formula & symmetry & method & lowest zone-center optical phonon frequency (negative if imaginary) [cm-1] \\
\hline
Ti$_3$ZrN$_4$Cl$_4$ & #35 & PET-OMat-S+D3(BJ) (machine-learned potential) & 91.20 \\